First-principles data

monoclinic Rb3BAs2 [C2/c, monoclinic], gallium incorporated on the boron sublattice, 12.5% Ga
functional: DD-RSH-CAM+SOC
remark: doubtful: differences from other cells or methods may come from unequal k-meshes, smearings or other settings
computed widest gap near the Fermi level: 2.543 eV
computed gap between filled and empty levels: 2.543 eV